Simulation summary

* CuCl (110) surface, reaction Cu* + pyridine(g) → Cu(py)* (py = pyridine) at a top Cu atom (originally bonded to 3 Cl), 1.60 nm² slab cell: ωB97M-V//r2SCAN+rVV10 (remark: not checked against measurements; the whole slab distorted, so it may not be the real surface) reaction energy of the ligand's uptake -1.17 eV
* bare anatase TiO2(101), Si atom (in ClH2Si; bonded to 2 H and Cl, and to O of the surface) of reacted SiH2Cl2 (split into ClH2Si (on O and Ti) and Cl (on Ti)), coverage 0.86 per nm²: r2SCAN+rVV10 (remark: other products may be lower) shortest bond length Si-H 1.46 Å, longest bond length Si-H 1.47 Å, bond length Si-Cl 2.14 Å, bond length Si-O (to the surface) 1.64 Å, height above the adsorbate-free surface's top heavy atom 1.7 Å
* trigonal LiNbO3, hafnium replacing niobium: r2SCAN Bader charge of the Hf atom (defect charge +1) 2.72 e
* monoclinic HfO2 (P21/c), Sc on Hf's site next to Zr on Hf's site, charge 0, spin 1/2, about C1 symmetry, nucleus: O with 3 Hf at 2.03 to 2.16 Å, 2.76 Å from the atom with the most spin: r2SCAN on HSE06 geometries quadrupole coupling eQVzz/h of ¹⁷O -1.35 MHz, net spin on the atom (in its Voronoi cell) 0.070 electrons
* the reaction AlCpCl* → AlCl* + (Cp)* on Al-terminated NiAl(100): optB88-vdW//rev-vdW-DF2 (remark: this method puts whole depositions too far uphill; an adsorbate's ring lies on the surface, and has nearly left its metal) reaction energy (each species adsorbed separately) -0.76 eV
* beta-Ga2O3 (C2/m), nitrogen replacing oxygen neighboring sulfur replacing oxygen, C1-symmetric defect at the 3-fold O site, q = +3: r2SCAN bond length N-S (at the defect, 80-site cell, one k-point) 1.624 Å, net spin moment 0 μB
* 4H-SiC, chlorine replacing carbon neighboring vanadium replacing silicon, 4H polytype, charge -1, spin 3/2, on the hexagonal site of C and the hexagonal site of Si, about Cs symmetry, nucleus: C with 4 Si at 1.87 to 1.89 Å, 3.3 Å from the atom with the most spin: PBEsol on HSE06 geometries isotropic ¹³C hyperfine coupling a 5.97 MHz, axial ¹³C hyperfine coupling b (A∥ = a + 2b) 1.07 MHz, net spin on the atom (in its Voronoi cell) 0.031 electrons
* a-In–Ga–Zn–O with cation ratio In:Ga:Zn = 2:3:1, O atom (bonded to 2 In and 1 Ga; 2.99 Å from the defect) at an O vacancy with one H 2.5 Å away (charge -1; as H on metal; the missing O was bonded to 2 In, 1 Ga and 1 Zn; the metals nearest to the vacant site are In at 1.6 Å, Ga at 1.7 Å, Zn at 2.3 Å, In at 2.6 Å and In at 3.5 Å): r2SCAN (remark: not checked against measurements; a learned potential made the glass; metals trap two of the electrons, and in HSE06 such forms are almost never as stable as charge +1; without the cell's charged background, about 0.2 eV higher per unit of positive charge; with the core hole its sign may differ) initial-state O 1s binding-energy shift (relative to its element's mean in the defect-free film) 0.08 eV, initial-state O 1s binding-energy shift (relative to the same atom without the defect) -0.02 eV